Calculated properties

monoclinic IrSb₂ in P2₁/c, No. 14 by r2SCAN+rVV10 => net magnetic moment 0.00 μB/atom
tetragonal HfRu₂In₂ in I4/mmm, No. 139 by r²SCAN => net magnetic moment 0.00 μB/atom
cubic PtSi₂ in Pa3̄, No. 205 by r²SCAN => net magnetic moment 0.00 μB/atom
cubic ZrWCo₄ in F4̄3m, No. 216 by r²SCAN => net magnetic moment 1.12 μB/atom
cubic OsTeSe in P2₁3, No. 198 by r²SCAN => net magnetic moment 0.00 μB/atom
orthorhombic Ba₂GeS₄ in Pnma, No. 62 by r²SCAN => net magnetic moment 0.00 μB/atom
hexagonal CaAl₂P₂ in P6₃/mmc, No. 194 by r2SCAN+rVV10 => net magnetic moment 0.00 μB/atom
trigonal Ni₅Al₄Ge₂ in P3̄m1, No. 164 by r²SCAN => net magnetic moment 0.00 μB/atom
orthorhombic Ni₄B₃ by GGA-PBEsol => net magnetic moment 0.00 μB/atom
tetragonal NaLi₆CaCo₁₀Al₁₂ in P4mm, No. 99 by r²SCAN => net magnetic moment 0.00 μB/atom
orthorhombic Nb₃Se₈Br₄ in Ccce, No. 68 by r2SCAN+rVV10 => net magnetic moment 0.00 μB/atom
K2Sc4SnS8 in C2/m by r2SCAN+rVV10 => net magnetic moment 0.00 μB/atom
orthorhombic CaSc₂O₃F in Cmcm, No. 63 by GGA-PBEsol => net magnetic moment 0.00 μB/atom
triclinic Lu₄Al₂C₅ in P1̄, No. 2 by r²SCAN => net magnetic moment 0.00 μB/atom
trigonal GeSi₈As₃ in P3m1, No. 156 by HSE => net magnetic moment 0.00 μB/atom
orthorhombic CsBe₆Si₉P₁₅ in Cmcm, No. 63 by r2SCAN+rVV10 => net magnetic moment 0.00 μB/atom